DFT results

We ran PBE0@PBE on HfSnO₄ (space group P4̄m2, tetragonal) and found that its calculated band-gap energy is 4.09 eV.

We ran DFT-r2SCAN on Cd₂FeNi₃O₈ (space group R3̄m, rhombohedral) and found that its highest spin moment of any atom is 3.920 Bohr magnetons.